At the r²SCAN level, the (112̄0) facet of BaLa₂Co (space group P3̄m1, No. 164) (6.1 Å thin film) shows an average distance from each atom to its closest neighbor of 2.849 angstrom, a film thickness measured between the outermost atomic centers of 4.446 angstrom and a minimum nearest-neighbour distance of 2.351 angstrom. According to HSE, Liᵢ[0] in K₂LiSb (space group Cmcm, No. 63) (pure-element reservoirs, 32-atom supercell) (remark: doubtful: it includes the strain energy of another functional's geometry) has a defect formation energy of 1.1 eV. According to EAM (force field), CoNi3 (space group P-6m2) has a volume per atom of 11 Å³/atom. According to r2SCAN+rVV10, a two-dimensional (2D) nanosheet of Ge₄SSe₃ (space group Cmc2₁, No. 36) (2 layers thick) has a calculated min. direct gap of 1.507 eV.